Computed values

Compound	Case	Method	Remark	Result
slab of Ge(111) whose top-layer atoms are each capped with one H	etch step (*Ge)3Ge(OH) + HF(g) → (*Ge)2GeF(OH) + *GeH (HF breaking the Ge-Ge back bond), supercell cross-section 1.25 nm²	HSE06-D3(BJ)//r2SCAN+rVV10 with a ωB97M-V cluster correction	not checked against measurements; a structure isn't fully relaxed	ΔE_ads prior to reaction (< 0 when bound) -0.51 eV; reaction energy from separated reactants to product 0.34 eV
hydroxylated α-quartz SiO2(0001) surface with a geminal silanol density of 9.7 OH/nm²	etch step (*O)SiF3 + CF2(g) → SiF3-CF2-*O (CF2 inserting into the Si-O back bond; once the site has reacted with 1 HF), 1.44 nm^2 surface supercell	ωB97M-V//r2SCAN+rVV10	not checked against measurements	ΔE_ads before reaction (negative if bound) -0.35 eV; reaction energy from the separated reactants to the product -0.46 eV
slab of Si(111) whose top-layer atoms are each capped with one H	etch step (*Si)SiH2(OH) + H2O(g) → *SiH + SiH2(OH)2(g) (H2O breaking the last Si-Si back bond), supercell cross-section 1.15 nm²	HSE06-D3(BJ)//r2SCAN+rVV10	not checked against measurements	ΔE_ads prior to reaction (< 0 when bound) -0.37 eV; overall reaction energy (isolated reactants to isolated products) -0.56 eV; reaction energy from separated reactants to adsorbed products -0.80 eV; energy required to desorb the volatile reaction product 0.24 eV
clean 2×1 surface of pseudomorphic Si0.5Ge0.5(001) with the Si in-plane lattice parameter (in-plane strain −2.0%)	reaction SiH3CH3(g) → SiH2CH3* + H* (dissociative adsorption) at the two atoms of one dimer (bare Ge and bare Ge), periodic surface cell, 2.36 nm²	RPBE//r2SCAN+rVV10	not checked against measurements; one random arrangement of the alloy	adsorption energy of the reactant before it reacts (negative values mean binding) 0.17 eV; reaction energy relative to the separated reactants -0.77 eV